Calculated properties

CaPtAl4Ge2 (R-3m)
functional: r²SCAN
wavelength of the reflectance dip: 610 nm
dip reflectance: 37 %

Ti$_{5}$AuSb$_{3}$ (P6$_{3}$/mcm)
functional: r²SCAN
wavelength of the reflectance dip: 400 nm
dip reflectance: 39 %

HfNiC (P-62m)
functional: r²SCAN
wavelength of the reflectance dip: 460 nm
dip reflectance: 40 %

Rh$_{6}$CuZn$_{5}$ (Immm)
functional: r²SCAN
wavelength of the reflectance dip: 600 nm
dip reflectance: 47 %

MgPd$_{2}$Ga$_{2}$ (P4/mbm)
functional: r²SCAN
wavelength of the reflectance dip: 400 nm
dip reflectance: 44 %

Sc$_{4}$Ir$_{3}$Ag (R-3m)
functional: r²SCAN
wavelength of the reflectance dip: 460 nm
dip reflectance: 31 %

BaPdAu (P-6m2)
functional: r²SCAN
wavelength of the reflectance dip: 580 nm
dip reflectance: 36 %

GdNiO$_{3}$ (R-3c)
functional: r²SCAN+U
wavelength of the reflectance dip: 460 nm
dip reflectance: 11 %

Sr$_{4}$RhZn$_{3}$ (Pmm2)
functional: r²SCAN
wavelength of the reflectance dip: 440 nm
dip reflectance: 49 %

Cu$_{3}$AuZn$_{2}$ (C2/c)
functional: r²SCAN
wavelength of the reflectance dip: 420 nm
dip reflectance: 47 %

K$_{3}$Ag$_{2}$Cl$_{6}$ (I4/mmm)
functional: r²SCAN+rVV10
wavelength of the reflectance dip: 440 nm
dip reflectance: 3 %

Sr$_{4}$Bi$_{2}$Sb (I-42d)
functional: r²SCAN+rVV10
wavelength of the reflectance dip: 400 nm
dip reflectance: 32 %

ScMg2Pd9 (P4/mmm)
functional: r²SCAN
wavelength of the reflectance dip: 680 nm
dip reflectance: 49 %

BaZnGa$_{2}$Sn (Imm2)
functional: r²SCAN
wavelength of the reflectance dip: 610 nm
dip reflectance: 56 %

BaNiAs2 (Fmm2)
functional: r²SCAN
wavelength of the reflectance dip: 520 nm
dip reflectance: 35 %

La$_{4}$YAu$_{5}$ (P4/mmm)
functional: r²SCAN
wavelength of the reflectance dip: 690 nm
dip reflectance: 56 %

MgRh$_{6}$Sb$_{4}$ (P-6m2)
functional: r²SCAN
wavelength of the reflectance dip: 600 nm
dip reflectance: 46 %

LaTcSi (P4/nmm)
functional: r²SCAN
wavelength of the reflectance dip: 460 nm
dip reflectance: 39 %

CuTa$_{4}$Te$_{4}$Se$_{4}$ (F-43m)
functional: r²SCAN
wavelength of the reflectance dip: 500 nm
dip reflectance: 23 %

Y$_{3}$Pt$_{2}$AuZn$_{3}$ (P-62m)
functional: r²SCAN
wavelength of the reflectance dip: 610 nm
dip reflectance: 43 %

RhPtP (F-43m)
functional: r²SCAN
wavelength of the reflectance dip: 630 nm
dip reflectance: 51 %

Y2TaIr4Ge3 (P-4m2)
functional: r²SCAN
wavelength of the reflectance dip: 520 nm
dip reflectance: 42 %

Mn$_{2}$TiGa (P4/mmm)
functional: r²SCAN
wavelength of the reflectance dip: 400 nm
dip reflectance: 43 %

HfZrNiP (P2$_{1}$/m)
functional: r²SCAN
wavelength of the reflectance dip: 510 nm
dip reflectance: 40 %

Ca2NiRuSn4 (Amm2)
functional: r²SCAN
wavelength of the reflectance dip: 640 nm
dip reflectance: 44 %

SrNi$_{6}$Ga$_{4}$ (P-6m2)
functional: r²SCAN
wavelength of the reflectance dip: 390 nm
dip reflectance: 41 %

NiPtCuGa (F-43m)
functional: r²SCAN
wavelength of the reflectance dip: 620 nm
dip reflectance: 51 %

BaPdCuP2 (I-4m2)
functional: r²SCAN
wavelength of the reflectance dip: 580 nm
dip reflectance: 40 %

NbTcSi (P-62m)
functional: r²SCAN
wavelength of the reflectance dip: 510 nm
dip reflectance: 53 %

Mn$_{2}$GaS$_{4}$ (Fd-3m)
functional: r²SCAN
wavelength of the reflectance dip: 630 nm
dip reflectance: 8 %

FeAl3Si2 (I4cm)
functional: r²SCAN
wavelength of the reflectance dip: 510 nm
dip reflectance: 50 %

BaHfBi$_{2}$ (R-3m)
functional: r²SCAN+rVV10
wavelength of the reflectance dip: 540 nm
dip reflectance: 36 %